[r²SCAN+rVV10 + harmonic transition-state theory on rescaled rev-vdW-DF2 geometries and vibrations] inward transport of boron atoms at the (110)-oriented molybdenum surface, 1.8 B atoms/nm², from the lowest-energy site within 2.15 Å below the surface to the lowest-energy site at a depth of 2.15–4.3 Å (remark: not checked against measurements): log10 of the rate constant in s⁻¹ (200 °C) = -7.3, log10 of the rate constant in s⁻¹ (300 °C) = -3.7, log10 of the rate constant in s⁻¹ (400 °C) = -1.1
[RPBE//rev-vdW-DF2] adlayer of Me-amd on Ni/Si-terminated NiSi(010) (axes b < a < c), 1.16 nm² cell, Me-amd: N,N'-dimethylacetamidinate (remark: not checked against measurements): mean formation energy per adsorbate (0.9 per nm², against CH4(g), NH3(g) and H2(g)) = 4.25 eV, mean formation energy per adsorbate (1.7 per nm², against CH4(g), NH3(g) and H2(g)) = 4.42 eV, mean formation energy per adsorbate (2.6 per nm², against CH4(g), NH3(g) and H2(g)) = 4.75 eV, mean formation energy per adsorbate (3.5 per nm², against CH4(g), NH3(g) and H2(g)) = 5.29 eV
[CCSD(T)//ωB97X-D3(BJ)] gas-phase ion-pair formation e⁻ + HNEt2 → NHEt⁺ (rearranged) + C2H5⁻ + e⁻, parent molecule: diethylamine (remark: not checked against measurements): thermochemical threshold energy at 0 K = 9.05 eV
[HSE06 on r²SCAN geometries] amorphous 1:1:2 indium-gallium-zinc oxide, Zn atom (bonded to 4 O and 1 H; to 4 O without the defect; 1.85 Å from the defect) at interstitial H (charge -1; as H on metal; nearest metals Zn at 1.6 Å, Zn at 1.9 Å, Zn at 2.6 Å, Ga at 2.8 Å and Zn at 3.2 Å) (remark: such values missed their lab check; a learned potential made the glass; usually not the lowest form at this charge): quadrupole coupling C_Q of ⁶⁷Zn = 14.7 MHz
[GGA-PBEsol] cubic copper (Cu) in Fm-3m, No. 225, randomly distributed Si_Cu substitutional defects, concentration of 2.9 per 100 host sites: shortest distance from Si to the nearest Si = 2.67 Å, shortest distance from Si to the nearest Cu = 2.44 Å, shortest distance from Cu to the nearest Cu = 2.48 Å
[HSE06 on r²SCAN geometries] InGaZnO4 (amorphous, low density, 5.24 g/cm³), metal with the most spin at interstitial H (charge 0; with a neutral H atom or a hole on O) (remark: a learned potential made the glass; the isotropic part lacks core polarization; such forms are almost never the stable ones; some sites ionize in HSE06): isotropic ⁶⁷Zn hyperfine coupling (mean over 6 sites where that is Zn) = -43.0 MHz, isotropic ⁶⁷Zn hyperfine coupling (lowest of 6 sites where that is Zn) = -82.0 MHz, isotropic ⁶⁷Zn hyperfine coupling (highest of 6 sites where that is Zn) = 5.0 MHz, scatter (1σ) of the isotropic ⁶⁷Zn hyperfine coupling (over 6 sites where that is Zn) = 35 MHz
[rev-vdW-DF2] the reaction Ru(C2H5)Cp(CO)2* + O* → Ru(CH3CH)Cp(CO)2* + OH* on Ru(0001) precovered with 7.5 O per nm², 1.59 nm² cell (remark: this method missed its lab check on clean surfaces' barriers; the clean surface's cell may differ in width): energy of the transition state less that on the clean surface, both relative to the gas = 1.57 eV
[scalar-relativistic r²SCAN] single gas-phase pair of neutral P and As atoms, lowest electronic state found, head-on collision, vs. center-of-mass energy (remark: not checked against measurements): distance of closest approach (at 1000 eV) = 0.4988 Å, distance of closest approach (at 3000 eV) = 0.3287 Å
[transition-state theory on RPBE with r²SCAN+rVV10's prefactor] a single Ir adatom on Ta(110) under 1.5% of biaxial compression (remark: not checked against measurements): rate per path of hopping in the easiest direction (25 °C) = 0.71 s⁻¹, rate per path of hopping in the easiest direction (100 °C) = 210 s⁻¹, rate per path of hopping in the easiest direction (250 °C) = 130000 s⁻¹, rate per path of hopping in the easiest direction (400 °C) = 4.8e+06 s⁻¹
[r²SCAN+rVV10] clean Ir(111), C atom (bonded to 3 H and C; one of 2 alike) of intact adsorbed iPrOH, surface coverage 0.98 nm⁻²: shortest bond length C-H = 1.09 Å, longest bond length C-H = 1.10 Å, bond length C-C = 1.51 Å, height above the adsorbate-free surface's top heavy atom = 3.5 Å
[r²SCAN+rVV10 on r²SCAN geometries] one excess Bi atom in organosilicate low-k dielectric (SiCOH) with 1/4 of bridges as CH2, averaged over the lowest-energy site in each cell (remark: not checked against measurements; the glass is a bond-switching model; inside a band): transition level above valence band (+3/+2) = -0.69 eV
[r²SCAN-D4//ωB97X-D3(BJ)] gas-phase ion-pair formation e⁻ + GaMe2(StBu) → GaMe2⁺ + StBu⁻ + e⁻ (remark: not checked against measurements): thermochemical threshold energy at 0 K = 7.57 eV